Relaxed structures from a DFT study of a regular Si-O bond near the interface of HfO2/nitrided SiO2 on Si(001)

They can include metastable forms and reference structures, such as a clean host or a free molecule. Learned potentials proposed many of the starting structures, and made any amorphous part.

A reaction's end (H5Hf33N8O122Si124, net moment 1 μB), relaxed in r2SCAN:
292
Lattice="10.8885 0 0 0 10.8885 0 0.129 1.8907 38.3862" pbc="T T T"
O 0.23 6.114 0.011
O 2.251 8.241 0.045
Si 6.533 1.249 0.279
Si 1.681 2.212 0.258
Si 9.96 4.98 0.345
Si 7.031 7.465 0.313
Si 9.166 9.764 0.337
Si 4.716 10.559 0.4
Si 3.853 4.43 0.489
Si 1.228 7.165 0.802
Si 2.829 0.563 1.52
Si 5.548 3.144 1.49
Si 0.062 3.261 1.627
Si 8.241 5.958 1.635
Si 5.485 8.687 1.625
Si 8.125 0.415 1.77
Si 10.777 8.746 1.767
Si 2.735 5.858 1.966
Si 6.855 4.548 2.917
Si 1.416 10.114 2.933
Si 4.129 1.893 2.981
Si 9.558 1.876 2.959
Si 9.471 7.335 3.115
Si 4.143 7.356 3.059
Si 6.796 9.95 3.132
Si 1.325 4.505 3.197
Si 0.061 0.55 4.339
Si 8.195 3.23 4.339
Si 5.526 5.949 4.343
Si 5.428 0.502 4.381
Si 2.777 3.186 4.442
Si 10.862 5.96 4.442
Si 2.732 8.726 4.353
Si 8.155 8.655 4.5
Si 6.82 1.871 5.702
Si 4.136 4.611 5.719
Si 1.383 7.346 5.724
Si 9.576 10.065 5.719
Si 1.39 1.853 5.787
Si 9.51 4.585 5.772
Si 6.816 7.283 5.815
Si 4.076 10.056 5.764
Si 8.188 0.525 7.063
Si 5.475 3.236 7.08
Si 10.908 3.242 7.116
Si 2.76 5.976 7.063
Si 5.441 8.685 7.118
Si 10.903 8.691 7.088
Si 2.733 0.501 7.154
Si 8.185 5.942 7.161
Si 9.514 1.876 8.449
Si 1.399 4.63 8.447
Si 4.104 1.904 8.473
Si 6.796 4.591 8.473
Si 4.089 7.317 8.464
Si 9.579 7.319 8.486
Si 1.35 10.026 8.47
Si 6.836 10.064 8.453
Si 5.477 0.55 9.826
Si 10.879 0.521 9.794
Si 2.748 3.291 9.832
Si 8.177 3.261 9.807
Si 5.437 5.947 9.826
Si 2.69 8.639 9.799
Si 8.186 8.677 9.81
Si 0.08 5.974 9.863
Si 1.324 1.932 11.121
Si 4.046 10.025 11.072
Si 6.8 1.979 11.199
Si 9.571 4.588 11.162
Si 6.831 7.285 11.156
Si 9.57 10.017 11.162
Si 4.069 4.661 11.258
Si 1.456 7.292 11.294
Si 5.346 8.606 12.404
Si 2.684 11.423 12.374
Si 8.211 11.459 12.408
Si 8.244 5.947 12.523
Si 10.906 3.266 12.58
Si 5.438 3.356 12.627
Si 0.057 8.667 12.566
Si 2.813 5.98 12.792
Si 6.706 10.108 13.497
Si 3.942 1.922 13.759
Si 1.417 10.088 13.834
Si 9.526 1.821 13.879
Si 9.604 7.307 13.936
Si 6.852 4.728 14.019
Si 1.339 4.607 14.089
Si 4.273 7.364 14.171
Si 7.798 8.525 14.698
Si 5.204 11.237 14.856
Si 8.363 3.374 15.181
Si 3.036 9.089 15.196
Si 0.186 11.528 15.212
Si 2.388 2.861 15.272
Si 6.441 6.742 15.304
Si 10.553 5.672 15.441
O 9.499 4.452 15.558
O 4.198 10.179 15.583
O 1.257 1.754 15.781
O 5.986 1.139 16.02
H 7.966 9.162 16.009
O 10.357 10.716 16.45
H 3.103 3.337 16.476
O 7.89 2.783 16.642
O 2.291 8.783 16.613
O 7.186 6.739 16.857
O 10.681 6.01 17.05
Si 7.02 1.527 17.157
O 7.944 11.146 17.503
O 2.181 6.465 17.699
Si 9.355 10.361 17.662
O 9.188 8.724 17.806
Si 2.787 7.937 17.91
O 4.425 7.866 17.862
Si 7.917 7.695 18
Si 0.804 5.844 18.313
O 6.082 2.014 18.394
O 6.793 8.741 18.51
O 1.379 4.319 18.615
O 4.183 3.957 18.719
O 9.978 10.998 19.024
Si 5.394 8.234 19.107
Si 5.559 3.279 19.215
O 8.203 6.632 19.24
N 2.343 8.491 19.417
Si 2.762 4.363 19.484
O 0.223 6.493 19.692
N 6.709 4.267 19.843
O 5.685 6.89 19.984
O 4.828 9.458 20.005
O 2.79 11.2 20.025
Si 6.974 5.919 20.142
Si 3.223 9.652 20.246
O 2.868 5.722 20.306
H 5.047 1.347 20.448
Si 9.646 11.781 20.384
O 8.334 1.783 20.491
O 2.661 3.113 20.539
O 5.102 2.292 20.7
O 0.108 1.826 20.796
O 9.838 4.258 21.096
Hf 1.852 7.289 21.162
Hf 7.889 3.587 21.541
Hf 9.798 6.375 21.53
O 9.988 10.643 21.533
Si 3.725 2.746 21.666
N 7.649 5.761 21.7
O 10.828 8.227 21.703
Hf 1.635 11.223 21.69
Si 10.701 3.085 21.873
N 2.635 9.371 21.86
O 8.357 8.376 21.955
O 0.715 5.858 22.233
Si 9.685 9.219 22.288
O 3.267 1.424 22.445
O 4.094 3.952 22.649
O 1.144 3.357 22.662
O 9.457 2.549 22.775
O 3.02 6.739 22.809
O 5.49 8.206 23
Hf 7.143 7.24 23.274
O 7.074 3.362 23.365
Hf 2.182 4.97 23.466
O 1.297 11.277 23.617
O 9.294 6.403 23.654
Hf 3.654 8.53 23.695
O 9.702 9.587 23.858
O 1.475 8.403 24.337
O 4.933 2.066 24.524
Hf 5.367 4.095 24.469
Hf 3.065 1.27 24.614
Hf 8.439 2.27 24.592
O 6.394 5.895 24.689
O 7.152 11.569 24.775
O 3.647 4.919 25.042
O 1.09 5.713 24.963
O 3.602 10.267 25.028
O 2.072 3.038 25.071
O 7.436 8.347 25.084
Hf 0.561 9.984 25.097
O 9.949 3.685 25.231
O 9.846 11.808 25.194
Hf 9.95 5.675 25.379
O 3.79 7.584 25.436
Hf 8.307 10.105 25.491
Hf 1.988 7.251 26.027
Hf 0.388 2.339 26.067
O 1.52 11.523 26.088
O 7.753 2.595 26.429
O 9.946 9.364 26.393
Hf 5.789 1.466 26.487
O 5.365 3.606 26.456
Hf 6.799 6.875 26.527
O 8.471 5.884 26.615
O 3.695 1.638 26.694
O 1.503 9.077 26.779
Hf 3.298 3.837 26.855
O 10.932 6.647 27.097
Hf 3.081 10.423 27.273
O 7.678 10.899 27.345
O 5.469 8.153 27.419
O 2.689 5.901 27.524
O 1.461 3.31 27.616
O 5.106 10.673 27.607
O 10.239 1.918 27.701
O 5.816 5.735 27.892
O 7.996 8.201 28.057
Hf 9.995 8.377 28.114
Hf 8.29 1.87 28.306
O 6.215 2.081 28.411
Hf 6.49 9.525 28.613
O 3.073 8.74 28.679
O 1.947 11.222 28.721
O 3.977 3.834 28.824
Hf 4.356 7.061 28.766
Hf 0.994 5.719 28.862
Hf 6.026 4.026 29.004
Hf 0.734 2.074 29.311
O 10.289 9.926 29.315
O 8 3.607 29.391
O 0.513 7.582 29.432
O 10.797 4.154 29.565
O 5.539 8.271 29.928
O 9.479 1.611 29.998
Hf 1.558 9.583 29.959
O 2.493 5.887 30.124
O 5.048 5.832 30.344
O 7.306 10.404 30.331
O 2.161 2.898 30.603
Hf 3.535 4.363 30.84
O 5.51 3.446 30.981
Hf 9.458 3.534 31.031
O 0.882 11.568 30.952
O 3.06 9.786 31.173
Hf 9.769 10.882 31.234
O 8.848 5.439 31.258
O 0.256 9.262 31.694
Hf 5.594 7.39 31.81
Si 6.729 10.579 31.929
N 5.58 11.862 32.17
Hf 1.202 2.275 32.345
Si 6.056 2.57 32.255
O 7.724 2.702 32.371
O 0.241 4.132 32.392
O 9.188 7.831 32.472
N 5.75 9.298 32.472
N 10.105 1.756 32.587
Si 8.552 6.314 32.569
O 0.664 6.659 32.619
Si 10.769 8.093 32.727
Hf 4.019 10.408 32.686
N 8.22 10.907 32.694
O 6.987 6.452 32.795
O 3.129 3.893 32.85
O 4.059 6.84 32.882
Si 8.606 12.428 33.316
Si 10.991 5.362 33.431
O 2.635 12.017 33.465
O 5.586 3.356 33.595
O 9.416 5.615 33.774
O 2.915 9.433 34.02
Si 4.155 3.847 34.132
O 0.313 8.585 34.207
Si 4.003 6.745 34.495
O 0.814 5.012 34.847
Si 1.823 8.558 34.798
O 8.305 1.826 34.904
O 1.026 2.46 34.85
O 4.31 5.225 34.928
O 2.504 7.101 34.989
Si 2.486 12.592 34.986
O 5.145 7.681 35.202
O 3.629 2.795 35.25
Si 0.466 3.732 35.771
O 9.761 3.688 35.969
O 2.497 11.602 36.222
Si 8.703 2.51 36.329
O 1.639 9.162 36.274
O 4.273 9.694 36.645
Si 5.153 8.33 36.679
Si 2.744 10.154 36.872
O 7.41 3.093 37.15
O 1.217 3.646 37.185
O 6.601 8.714 37.289
O 9.582 12.4 37.286
H 9.583 6.361 37.432
H 4.588 12.108 37.372
O 4.471 7.241 37.642
O 2.903 5.256 38.265
O 8.253 10.484 38.261

A reaction's end (H5Hf33N8O122Si124, net moment 1 μB), relaxed in HSE06:
292
Lattice="10.8885 0 0 0 10.8885 0 0.129 1.8907 38.3862" pbc="T T T"
O 0.24 6.119 0.029
O 2.232 8.25 0.056
Si 6.53 1.256 0.309
Si 1.682 2.236 0.279
Si 7.029 7.473 0.348
Si 9.159 9.77 0.343
Si 9.968 4.994 0.378
Si 4.72 10.563 0.446
Si 3.863 4.438 0.532
Si 1.225 7.173 0.828
Si 2.825 0.574 1.542
Si 5.554 3.145 1.526
Si 0.07 3.276 1.657
Si 8.246 5.965 1.664
Si 5.496 8.696 1.668
Si 8.133 0.422 1.784
Si 10.774 8.756 1.785
Si 2.739 5.872 1.995
Si 6.868 4.547 2.945
Si 4.133 1.893 3.008
Si 9.569 1.878 2.98
Si 1.421 10.115 2.954
Si 9.477 7.341 3.141
Si 4.154 7.359 3.092
Si 1.338 4.512 3.227
Si 6.814 9.957 3.16
Si 0.07 0.55 4.36
Si 5.437 0.502 4.405
Si 8.208 3.227 4.362
Si 5.538 5.946 4.368
Si 2.739 8.728 4.377
Si 2.788 3.187 4.468
Si 10.871 5.964 4.467
Si 8.166 8.658 4.528
Si 6.833 1.868 5.724
Si 4.15 4.607 5.743
Si 1.397 7.342 5.747
Si 9.591 10.063 5.742
Si 1.402 1.849 5.808
Si 9.523 4.58 5.795
Si 6.829 7.28 5.838
Si 4.087 10.051 5.787
Si 8.202 0.519 7.084
Si 0.032 3.235 7.137
Si 5.489 3.23 7.1
Si 2.775 5.969 7.085
Si 0.029 8.687 7.107
Si 5.452 8.678 7.14
Si 2.744 0.496 7.174
Si 8.198 5.936 7.182
Si 4.12 1.893 8.49
Si 9.532 1.864 8.472
Si 1.416 4.618 8.465
Si 6.812 4.581 8.492
Si 4.107 7.304 8.488
Si 9.597 7.311 8.502
Si 1.365 10.016 8.492
Si 6.851 10.054 8.47
Si 5.492 0.539 9.841
Si 10.892 0.503 9.82
Si 8.192 3.249 9.823
Si 2.763 3.272 9.848
Si 2.707 8.628 9.817
Si 8.201 8.666 9.823
Si 5.456 5.933 9.851
Si 0.099 5.965 9.874
Si 1.348 1.908 11.141
Si 4.068 10.01 11.086
Si 6.815 1.965 11.213
Si 9.591 4.579 11.166
Si 6.858 7.273 11.174
Si 9.578 9.996 11.187
Si 4.086 4.637 11.274
Si 1.476 7.277 11.308
Si 5.369 8.59 12.414
Si 2.711 11.397 12.399
Si 8.214 11.441 12.428
Si 8.274 5.933 12.538
Si 5.455 3.334 12.646
Si 10.923 3.252 12.574
Si 0.069 8.64 12.583
Si 2.835 5.96 12.799
Si 6.711 10.088 13.528
Si 3.979 1.885 13.791
Si 1.436 10.053 13.847
Si 9.544 1.818 13.87
Si 6.88 4.714 14.019
Si 9.642 7.265 13.967
Si 1.361 4.574 14.081
Si 4.31 7.335 14.167
Si 7.831 8.497 14.693
Si 5.194 11.177 14.921
Si 8.365 3.349 15.186
Si 3.028 9.008 15.212
Si 0.207 11.525 15.188
Si 2.415 2.842 15.273
Si 6.481 6.72 15.313
Si 10.594 5.602 15.472
O 9.505 4.418 15.576
O 4.154 10.127 15.606
O 1.277 1.741 15.763
H 7.993 9.139 16.004
O 5.955 1.031 16.115
O 10.357 10.72 16.405
H 3.106 3.333 16.485
O 7.831 2.75 16.605
O 2.278 8.592 16.599
O 7.24 6.745 16.858
O 10.796 5.873 17.082
Si 6.992 1.515 17.216
O 7.98 11.174 17.544
Si 9.392 10.393 17.65
O 2.276 6.294 17.805
O 4.449 7.819 17.815
O 9.219 8.76 17.789
Si 2.82 7.803 17.916
Si 7.951 7.739 17.983
O 6.065 2.018 18.436
Si 0.871 5.701 18.379
O 6.796 8.762 18.451
O 4.213 3.951 18.844
O 1.414 4.179 18.761
O 10.077 11.031 18.977
Si 5.41 8.227 19.053
Si 5.636 3.302 19.293
O 8.272 6.736 19.263
N 2.387 8.355 19.432
Si 2.797 4.236 19.63
N 6.887 4.34 19.588
O 0.26 6.403 19.718
O 2.729 11.089 19.845
O 5.721 6.889 19.925
O 4.817 9.418 19.952
Si 7.024 5.936 20.052
Si 3.219 9.587 20.214
O 8.395 1.911 20.313
Si 9.586 11.76 20.32
O 2.797 5.549 20.536
O 2.835 2.923 20.668
O 0.081 1.693 20.901
O 5.464 2.699 20.903
O 9.785 4.228 21.103
Hf 1.809 7.284 21.177
Hf 7.742 3.545 21.437
O 9.428 10.592 21.412
Hf 9.752 6.338 21.498
O 10.777 8.257 21.598
Hf 1.93 11.518 21.582
Si 4.066 2.779 21.726
N 7.593 5.715 21.654
N 2.685 9.441 21.848
Si 10.602 3.033 21.873
H 6.411 10.844 21.947
O 8.341 8.222 21.967
Si 9.594 9.205 22.178
O 0.655 5.888 22.293
O 3.586 1.418 22.482
O 1.066 3.333 22.633
O 9.332 2.505 22.734
O 4.077 3.986 22.801
O 2.983 6.755 22.849
O 5.479 8.158 23.044
Hf 7.123 7.149 23.247
O 7.012 3.416 23.387
Hf 2.15 4.955 23.412
O 1.371 11.308 23.507
O 9.225 6.338 23.648
Hf 3.645 8.533 23.666
O 9.706 9.6 23.751
O 1.46 8.375 24.312
Hf 8.366 2.308 24.541
Hf 5.35 4.131 24.545
Hf 3.075 1.275 24.587
O 4.943 2.121 24.627
O 6.386 5.888 24.759
O 7.111 11.578 24.77
Hf 0.572 9.997 24.949
O 1.084 5.658 24.977
O 3.594 10.28 25.032
O 2.051 3.015 25.058
O 3.608 4.917 25.137
O 7.504 8.301 25.057
O 9.819 11.838 25.082
O 9.911 3.662 25.187
Hf 9.941 5.652 25.337
Hf 8.318 10.102 25.35
O 3.745 7.647 25.495
Hf 0.335 2.295 25.968
Hf 1.95 7.237 26.006
O 1.501 11.505 26.009
O 9.953 9.472 26.286
O 7.714 2.593 26.433
Hf 5.781 1.424 26.475
Hf 6.911 6.869 26.539
O 5.333 3.603 26.616
O 8.493 5.762 26.625
O 3.661 1.617 26.697
Hf 3.223 3.786 26.842
O 1.441 9.075 26.755
O 10.876 6.696 27.043
Hf 3.069 10.403 27.198
O 5.583 8.195 27.345
O 7.704 10.9 27.281
O 10.237 1.814 27.63
O 1.401 3.247 27.594
O 2.619 5.938 27.632
O 5.102 10.642 27.554
O 5.853 5.774 27.934
O 8.097 8.226 27.999
Hf 10.088 8.488 27.993
Hf 8.297 1.832 28.258
O 6.223 1.963 28.42
Hf 6.57 9.56 28.54
Hf 4.399 7.176 28.637
O 3.09 8.795 28.641
O 1.924 11.229 28.673
O 3.886 3.825 28.841
Hf 5.937 3.92 28.809
Hf 0.898 5.73 28.861
Hf 0.73 1.977 29.199
O 7.925 3.603 29.342
O 0.556 7.668 29.35
O 10.318 10.018 29.268
O 10.708 4.077 29.537
O 5.623 8.31 29.843
Hf 1.527 9.594 29.935
O 9.526 1.7 29.968
O 2.067 5.674 30.349
O 4.643 6.056 30.347
O 7.372 10.483 30.283
O 1.993 2.873 30.613
Hf 3.422 4.376 30.799
O 5.51 3.573 30.891
Hf 9.305 3.677 30.919
O 0.835 11.613 30.941
O 8.827 5.576 31.162
O 3.003 9.801 31.18
Hf 9.721 10.924 31.204
O 0.165 9.272 31.644
Hf 5.493 7.468 31.736
Si 6.703 10.666 31.855
N 5.547 11.949 32.064
Si 6.029 2.661 32.155
O 7.707 2.771 32.312
Hf 1.18 2.273 32.398
O 0.159 4.124 32.363
N 5.718 9.387 32.382
Si 8.483 6.385 32.522
N 10.094 1.765 32.566
O 6.908 6.491 32.648
O 0.548 6.682 32.634
O 9.122 7.892 32.553
Si 10.716 8.139 32.736
Hf 4.002 10.469 32.65
N 8.17 10.985 32.661
O 3.08 3.866 32.816
O 4.019 6.969 32.911
Si 8.578 12.494 33.287
Si 10.886 5.357 33.396
O 5.558 3.433 33.502
O 2.587 12.053 33.493
O 9.292 5.578 33.692
O 2.947 9.501 34.027
Si 4.13 3.88 34.079
O 0.338 8.681 34.163
Si 3.978 6.806 34.507
O 0.712 5.044 34.817
Si 1.832 8.638 34.787
O 8.291 1.897 34.874
O 1.034 2.514 34.876
O 4.249 5.261 34.867
Si 2.49 1.75 35.02
O 2.485 7.175 35.013
O 3.661 2.818 35.212
O 5.14 7.689 35.245
Si 0.439 3.781 35.789
O 9.742 3.701 36.008
O 1.606 9.261 36.247
Si 8.676 2.522 36.336
O 2.531 11.661 36.259
Si 5.143 8.341 36.719
O 4.249 9.694 36.67
Si 2.734 10.193 36.891
O 7.388 3.094 37.166
O 1.216 3.723 37.184
O 6.586 8.737 37.323
O 9.543 12.388 37.272
H 4.607 12.103 37.418
H 9.587 6.37 37.467
O 4.482 7.247 37.685
O 2.92 5.265 38.304
O 8.257 10.479 38.29

A reaction's end (H5Hf33N8O122Si124, net moment 1 μB), relaxed in HSE06:
292
Lattice="10.8885 0 0 0 10.8885 0 0.129 1.8907 38.3862" pbc="T T T"
O 0.225 6.119 0.036
O 2.228 8.253 0.053
Si 6.537 1.243 0.3
Si 1.684 2.215 0.283
Si 7.035 7.464 0.34
Si 9.96 4.986 0.372
Si 9.166 9.759 0.357
Si 4.717 10.56 0.433
Si 3.863 4.42 0.515
Si 1.225 7.169 0.819
Si 2.831 0.567 1.547
Si 5.553 3.133 1.515
Si 0.068 3.269 1.648
Si 8.244 5.959 1.662
Si 5.492 8.691 1.65
Si 8.131 0.415 1.787
Si 10.779 8.748 1.79
Si 2.741 5.863 1.975
Si 6.858 4.545 2.934
Si 4.133 1.893 3.003
Si 9.563 1.879 2.973
Si 1.419 10.116 2.951
Si 9.473 7.338 3.136
Si 4.146 7.359 3.074
Si 1.333 4.513 3.212
Si 6.802 9.954 3.151
Si 5.433 0.503 4.396
Si 0.064 0.554 4.351
Si 8.2 3.231 4.351
Si 5.53 5.949 4.353
Si 2.735 8.729 4.365
Si 2.783 3.191 4.455
Si 10.868 5.965 4.454
Si 8.159 8.66 4.516
Si 6.824 1.874 5.711
Si 4.14 4.616 5.728
Si 1.387 7.349 5.733
Si 9.58 10.069 5.728
Si 1.394 1.857 5.795
Si 9.515 4.587 5.78
Si 6.819 7.285 5.823
Si 4.079 10.058 5.774
Si 8.192 0.527 7.067
Si 0.024 3.245 7.12
Si 5.479 3.24 7.083
Si 2.764 5.98 7.067
Si 5.445 8.688 7.123
Si 10.907 8.695 7.091
Si 2.737 0.505 7.158
Si 8.19 5.946 7.165
Si 9.518 1.879 8.448
Si 1.404 4.634 8.446
Si 4.108 1.909 8.473
Si 6.8 4.596 8.473
Si 4.093 7.32 8.465
Si 9.585 7.324 8.486
Si 1.354 10.031 8.471
Si 6.839 10.068 8.454
Si 10.882 0.524 9.79
Si 5.48 0.554 9.822
Si 2.752 3.294 9.827
Si 8.18 3.264 9.8
Si 5.442 5.953 9.824
Si 2.694 8.643 9.794
Si 8.19 8.682 9.805
Si 0.086 5.979 9.858
Si 1.327 1.937 11.113
Si 9.575 4.591 11.147
Si 6.837 7.293 11.148
Si 4.047 10.031 11.063
Si 6.803 1.985 11.189
Si 4.072 4.666 11.249
Si 9.575 10.02 11.156
Si 1.463 7.296 11.287
Si 5.351 8.617 12.389
Si 2.683 11.425 12.363
Si 8.217 11.467 12.394
Si 8.249 5.949 12.504
Si 10.909 3.273 12.564
Si 5.44 3.36 12.612
Si 0.062 8.669 12.555
Si 2.819 5.983 12.78
Si 6.711 10.117 13.48
Si 3.943 1.924 13.741
Si 1.416 10.092 13.826
Si 9.532 1.831 13.862
Si 9.612 7.299 13.912
Si 6.856 4.734 13.992
Si 1.342 4.609 14.071
Si 4.279 7.374 14.147
Si 7.805 8.52 14.659
Si 5.204 11.241 14.84
Si 8.363 3.384 15.155
Si 3.04 9.092 15.179
Si 0.183 11.536 15.202
Si 2.389 2.862 15.25
Si 6.435 6.75 15.261
Si 10.557 5.668 15.424
O 9.5 4.455 15.536
O 4.2 10.181 15.557
O 1.26 1.758 15.758
O 5.968 1.145 16.012
H 7.979 9.148 15.975
O 10.349 10.737 16.443
H 3.103 3.338 16.454
O 7.874 2.791 16.606
O 2.302 8.784 16.596
O 7.159 6.768 16.816
O 10.692 6.005 17.029
Si 7.009 1.542 17.136
O 7.934 11.166 17.481
Si 9.34 10.379 17.648
O 2.174 6.477 17.691
O 9.161 8.744 17.782
Si 2.785 7.945 17.899
O 4.418 7.865 17.858
Si 7.89 7.711 17.965
Si 0.802 5.85 18.301
O 6.084 2.038 18.375
O 6.774 8.753 18.491
O 1.382 4.329 18.601
O 4.18 3.965 18.707
O 9.956 11.012 19.015
Si 5.385 8.239 19.099
Si 5.553 3.29 19.207
O 8.176 6.636 19.19
N 2.341 8.501 19.404
Si 2.761 4.374 19.469
O 0.219 6.496 19.679
N 6.698 4.275 19.848
O 5.686 6.902 19.978
O 4.823 9.462 19.995
O 2.786 11.202 20.02
Si 6.975 5.931 20.122
Si 3.221 9.656 20.235
O 2.867 5.73 20.289
H 5.023 1.358 20.421
Si 9.642 11.786 20.383
O 8.339 1.792 20.502
O 2.658 3.129 20.528
O 5.086 2.298 20.678
O 0.106 1.825 20.802
O 9.841 4.261 21.099
Hf 1.852 7.295 21.146
Hf 7.892 3.6 21.535
Hf 9.803 6.378 21.536
O 9.989 10.639 21.519
Si 3.719 2.753 21.652
N 7.66 5.777 21.676
O 10.828 8.229 21.7
Hf 1.64 11.222 21.685
N 2.636 9.372 21.846
Si 10.701 3.088 21.873
O 8.365 8.379 21.961
O 0.723 5.864 22.22
Si 9.689 9.223 22.286
O 3.264 1.433 22.433
O 4.092 3.951 22.639
O 1.143 3.366 22.658
O 9.458 2.561 22.776
O 3.018 6.746 22.794
O 5.494 8.209 23.009
Hf 7.145 7.246 23.273
O 7.082 3.373 23.363
Hf 2.185 4.982 23.453
O 9.294 6.394 23.645
O 1.311 11.277 23.613
Hf 3.653 8.533 23.691
O 9.71 9.599 23.851
O 1.482 8.407 24.339
O 4.938 2.068 24.521
Hf 5.367 4.096 24.46
Hf 3.071 1.273 24.61
Hf 8.444 2.274 24.59
O 6.396 5.9 24.687
O 7.164 11.572 24.776
O 3.643 4.911 25.031
O 1.091 5.72 24.953
O 3.602 10.272 25.025
O 2.075 3.033 25.08
O 7.444 8.349 25.083
Hf 0.572 9.989 25.093
O 9.953 3.686 25.239
O 9.851 11.813 25.198
Hf 9.955 5.677 25.372
O 3.787 7.585 25.426
Hf 8.314 10.109 25.496
Hf 1.99 7.253 26.024
Hf 0.393 2.341 26.073
O 1.527 11.526 26.084
O 7.752 2.597 26.424
O 5.36 3.611 26.442
O 9.955 9.364 26.384
Hf 5.794 1.476 26.488
Hf 6.804 6.879 26.526
O 8.481 5.902 26.605
O 3.7 1.639 26.689
Hf 3.302 3.835 26.85
O 1.514 9.082 26.774
O 10.939 6.645 27.089
Hf 3.083 10.429 27.275
O 7.679 10.909 27.347
O 5.474 8.152 27.423
O 2.693 5.903 27.521
O 1.464 3.319 27.62
O 5.111 10.678 27.604
O 10.246 1.926 27.706
O 5.831 5.739 27.906
O 8.001 8.217 28.047
Hf 10.003 8.38 28.108
Hf 8.296 1.885 28.301
O 6.225 2.098 28.405
Hf 6.491 9.53 28.613
O 3.079 8.745 28.685
O 1.947 11.219 28.726
O 3.986 3.837 28.825
Hf 4.363 7.062 28.77
Hf 0.997 5.712 28.857
Hf 6.03 4.034 29.023
Hf 0.736 2.077 29.318
O 10.294 9.92 29.317
O 8.004 3.61 29.4
O 0.515 7.578 29.416
O 10.802 4.151 29.575
O 5.554 8.26 29.926
O 9.482 1.614 29.996
Hf 1.557 9.583 29.964
O 2.49 5.876 30.119
O 7.302 10.405 30.334
O 5.042 5.831 30.353
O 2.16 2.89 30.618
Hf 3.533 4.358 30.839
O 5.507 3.444 30.991
Hf 9.461 3.532 31.041
O 0.873 11.566 30.957
O 3.044 9.783 31.195
Hf 9.767 10.886 31.234
O 8.862 5.437 31.287
O 0.238 9.247 31.689
Hf 5.606 7.395 31.814
Si 6.729 10.583 31.929
N 5.579 11.861 32.174
Si 6.054 2.567 32.265
Hf 1.194 2.272 32.353
O 7.718 2.699 32.384
O 0.237 4.126 32.416
O 9.191 7.826 32.515
N 5.75 9.304 32.468
N 10.095 1.758 32.584
Si 8.559 6.31 32.595
O 0.651 6.652 32.65
Si 10.772 8.092 32.744
Hf 4.022 10.41 32.692
N 8.219 10.909 32.693
O 6.994 6.457 32.798
O 3.14 3.899 32.851
O 4.08 6.859 32.9
Si 8.601 12.427 33.322
Si 10.981 5.353 33.457
O 2.628 12.023 33.477
O 5.583 3.346 33.604
O 9.409 5.603 33.802
Si 4.156 3.849 34.135
O 2.945 9.446 34.053
O 0.344 8.608 34.204
Si 4.017 6.751 34.508
Si 1.845 8.566 34.807
O 8.313 1.824 34.913
O 1.026 2.453 34.883
O 0.803 5.001 34.871
O 4.318 5.228 34.926
O 2.515 7.106 34.991
Si 2.489 12.593 34.998
O 5.152 7.679 35.232
O 3.624 2.802 35.252
Si 0.465 3.724 35.8
O 9.762 3.673 36.001
O 2.527 11.595 36.224
Si 8.699 2.497 36.346
O 1.649 9.159 36.284
Si 5.162 8.318 36.711
O 4.274 9.674 36.695
Si 2.748 10.15 36.888
O 7.409 3.079 37.17
O 1.215 3.652 37.213
O 6.606 8.712 37.319
O 9.571 12.384 37.301
H 4.583 12.11 37.406
H 9.577 6.366 37.461
O 4.503 7.215 37.67
O 2.91 5.251 38.297
O 8.261 10.474 38.294
